Computed values

Calculations on ZrVC2 (space group P63/mmc) with MACE-MPA-0 (machine-learned potential) (remark: doubtful: it relaxed to a cell whose proportions differ from the given one's by over 8%) yield an E_form of -0.59 eV per atom.
Calculations on NbMo5PtAg (space group Pmm2) with PET-MAD-S 1.6 (machine-learned potential) yield a minimum optical phonon frequency ω_min at the Γ point (imaginary modes negative) of 92.67 cm^-1.
Calculations on α-molybdenum monoboride (+1.6% (100) biaxial strain) with DFT-LDA yield an average DOS within approximately ±0.2 eV of the Fermi level of 0.339 states/eV per atom, an E(ε) − E(0) of 10.12 meV per atom and a direction-averaged in-plane stress σ_ip (positive for tension) of 10.09 GPa.
Calculations on LaY3In4S12 (space group Pm) with HSE06 hybrid DFT yield a calculated energy band gap of 2.52 eV.
Calculations on LaPdMnGe2 (space group I-4m2) with DFT (PBEsol) yield an a-axis lattice constant of 4.238 Å, a cell parameter along the c axis of 10.40 Å, a density of 7.917 g/cm³, an average distance from each atom to its closest neighbor of 2.654 Å, a d_min(La–first shell) of 3.254 Å and a longest La bond length in the first coordination shell of 3.355 Å.
Calculations on Cs3KAg2Sb2 (space group Pm) with DFT-LDA (remark: doubtful: it includes the strain energy of another functional's geometry) yield a ΔH_mix relative to K2AgSb (Cmcm) and Cs2AgSb (Cmcm) of 9.370 meV per atom.
With r2SCAN meta-GGA, we obtain for ScSF (space group P4/nmm) a minimum optical phonon frequency ω_min at the Γ point (imaginary modes negative) of 148.5 cm^-1.
With DFT (PBEsol), we obtain for Cs2Al2Se3S (space group Pm) a low-frequency dielectric constant of 7.8.
With PET-OMat-S (machine-learned potential), we obtain for TlMgAlCl6 (space group P312) a minimum optical phonon frequency ω_min at the Γ point (imaginary modes negative) of 37.08 cm^-1.
Calculations on MgGeN2 (magnesium germanium nitride) (space group I-42d) with r2SCAN meta-GGA yield an atomic volume of 11.7 Å^3/atom.
With HSE06 hybrid DFT, we obtain for LaLu3Se4F4 (space group Imm2) an atomic volume of 22.5 Å^3/atom.
With HSE06 hybrid DFT, we obtain for Mg2Cd (space group C2/c) (on the lattice of Mg2Rh) an average DOS within approximately ±0.2 eV of the Fermi level of 0.232 states/eV per atom.